Simulation summary

[PBEsol (partly with r2SCAN force constants) + T-matrix] alpha-Al2O3, H_{O} defect, off-site H (H_i-vacancy-like), q = -2, total spin moment 1 μB (remark: not checked against measurements; the defect's scattering is probably a little low; a charged defect's resonance can depend on the cell's size; leaves out scattering by the defect's spin or reorientation): f_res,min from the phonon scattering phase shifts, sharp or broad resonance = 3.4 THz